{"formula": "Mo2 Re1 Se8 W1", "sg": "Pm", "case": "isolated sheet, 1-layer", "xc": "TM", "average DOS within approximately ±0.2 eV of the Fermi level [states/eV per atom]": 0.407}